Calculated properties

hydroxylated α-Al$_2$O$_3$(0001) (15.3 bridging OH/nm²), band of the rock of CH3 bonded to O (4 modes per cell) at the reacting site after the step O-H* + SiPh(OMe)3 → O-SiPh(OMe)2* + MeOH, 1.4 nm² per periodic cell
functional: DFT-PBEsol
remark: not checked against measurements; the product may have lower forms
infrared intensity (per cell, field normal to the surface): 10 km/mol